Simulation summary

| Compound | Symmetry | System | Functional | Remark | Isotropic ¹⁷⁷Hf hyperfine coupling a [MHz] | Axial ¹⁷⁷Hf hyperfine coupling b (A∥ = a + 2b) [MHz] |
|---|---|---|---|---|---|---|
| HfO2 | Pca21 | Zr on Hf's site next to Zr on Hf's site, charge -1, spin 1/2, about C1 symmetry, nucleus: Hf with 7 O at 2.05 to 2.21 Å, 3.4 Å from the atom with the most spin | HSE | hardly checked against measurements for such a metal; the electron may be partly the host's own; the isotropic part lacks core polarization | -4.73 | 0.81 |